DFT-PBEsol gives Co2Nb2TiHfSi4 (Cm, #8) a ΔH_f of -0.83 eV atom⁻¹.
BLYP gives PtLaSiGe (Amm2, #38) (remark: doubtful: it includes the strain energy of another functional's geometry) a ΔH_f of -0.80 eV atom⁻¹.
hybrid DFT (HSE06) gives SnIn4Te5 (I4/mmm, #139) (remark: doubtful: it includes the strain energy of another functional's geometry) a ΔH_f of -0.31 eV atom⁻¹.
hybrid DFT (HSE06) predicts that Cr2W2CN3 (P-6m2, #187) has a ΔH_f of 0.09 eV atom⁻¹.
r2SCAN+SOC predicts that NbTiZr2N4 (P4mm, #99) (remark: doubtful: it includes the strain energy of another functional's geometry) has a ΔH_f of -1.70 eV atom⁻¹.
DFT (r2SCAN) predicts that a sheet of ZrTeHI (R3m) (1 layer) (remark: doubtful: it includes the strain energy of another functional's geometry) has a ΔH_f of -0.99 eV atom⁻¹.
MACE-MPA-0 (machine-learned potential) predicts that RhPt2Zn (R-3m) has a ΔH_f of -0.23 eV atom⁻¹.
hybrid DFT (HSE06) gives Ti4MgN5 (Immm, #71) (remark: doubtful: it includes the strain energy of another functional's geometry) a ΔH_f of -1.69 eV atom⁻¹.
vdW-DF-C09 predicts that Pb6Se5Te (P-3m1, #164) (remark: doubtful: it includes the strain energy of another functional's geometry) has a ΔH_f of -0.57 eV atom⁻¹.
DFT (LDA) predicts that Pd2PtHf (P4/mmm, #123) has a ΔH_f of -1.01 eV atom⁻¹.
MACE-MPA-0 (machine-learned potential) predicts that ordered Ge0.5Si0.5O2 (I4_1md, #109) has a ΔH_f of -2.27 eV atom⁻¹.
hybrid DFT (HSE06) predicts that Zn4CdSSe4 (I-4m2, #119) has a ΔH_f of -0.86 eV atom⁻¹.
DFT (r2SCAN) gives Rh3InNa4Se8 (R-3m, #166) a ΔH_f of -0.86 eV atom⁻¹.
WC gives ZrIrCuAl (F-43m) (remark: doubtful: it includes the strain energy of another functional's geometry) a ΔH_f of -0.64 eV atom⁻¹.
hybrid DFT (HSE06) gives ScGe2 (scandium digermanide) (Cmcm, #63) (remark: doubtful: it includes the strain energy of another functional's geometry) a ΔH_f of -0.59 eV atom⁻¹.
hybrid DFT (HSE06) gives Pd4CuNiIn6 (I4/mmm) a ΔH_f of -0.51 eV atom⁻¹.
DFT-PBEsol predicts that Sr3AsSb (Pmmn) has a ΔH_f of -1.08 eV atom⁻¹.
hybrid DFT (HSE06) gives ordered Cd0.8Hg0.2O (C2/m, #12) (remark: doubtful: it includes the strain energy of another functional's geometry) a ΔH_f of -0.84 eV atom⁻¹.
r2SCAN+rVV10 predicts that Al2B5N7 (C2) has a ΔH_f of -1.21 eV atom⁻¹.
AM05 predicts that Sc3Y2 (I4/mmm, #139) (remark: doubtful: it includes the strain energy of another functional's geometry) has a ΔH_f of 0.06 eV atom⁻¹.
MS0 predicts that ZnHfN2 (P3m1) (remark: doubtful: it includes the strain energy of another functional's geometry) has a ΔH_f of -1.02 eV atom⁻¹.
PET-OMat-S (machine-learned potential) predicts that Ir3Cr (Pmmn, #59) has a ΔH_f of -0.21 eV atom⁻¹.
hybrid DFT (HSE06) predicts that Ag2CdSiS3Se (Cm) has a ΔH_f of -0.54 eV atom⁻¹.
DFT (LDA) predicts that USbTe (P4/nmm, #129) (remark: doubtful: it includes the strain energy of another functional's geometry) has a ΔH_f of -0.41 eV atom⁻¹.